Simulation summary

crystal; system; functional; remark; closest Mo-Rh separation at the solute atom [Å]; QTAIM charge of the Mo solute [e]; Voronoi volume of the Mo solute [Å^3]
Mo at the Rh/TaN coincidence phase boundary, (111) plane of Rh against the Ta-terminated (0001) plane of WC-type TaN; lowest-energy site, one solute atom per 1.00 nm², 16:13 surface unit cell match, twist angle 13.9°, TaN strain 1.5% and 1.5%; DFT-r2SCAN; an idealized interface, with no sites tried inside the TaN; 2.65; 1.05; 13.6